* As4Se4BrClI2, 2D sheet, uniaxial strain εxx = +0.75%, x ∥ shortest lattice vector: TPSS (remark: doubtful: the k-points may have missed a band edge, or a crossing of bands) theoretical band gap 1.34 eV
* AgIrRu2 in C2/m, monoclinic: PW91 theoretical band gap 0.00 eV